DFT results

compound & system & theory & remark & result \\
\hline
O-vacancy defect near the interface of an amorphous Hf0.5Zr0.5O2 film on amorphous SiO2 & 0.3 Å into the amorphous Hf0.5Zr0.5O2 from interface 1, at a site bonded to 1 Si + 1 Zr & r2SCAN meta-GGA & one site in one model; a metastable level in HSE06; the same calculation in HSE06 missed its lab check & +1/0 trap level above the valence band edge of amorphous Hf0.5Zr0.5O2 1.76 eV \\
elementary step CH2C* + * → CHC* + H* on CoSi2(111) with Si termination & - & harmonic transition-state theory on r2SCAN+rVV10//rev-vdW-DF2 & the same calculation in rev-vdW-DF2 missed its lab check on barriers & log10 of the forward rate constant in s⁻¹ at 200 °C 3.4; log10 of the forward rate constant in s⁻¹ at 300 °C 4.8; log10 of the forward rate constant in s⁻¹ at 400 °C 5.9; log10(k_rev/s⁻¹) at 300 °C, per site at unit coverages 3.8 \\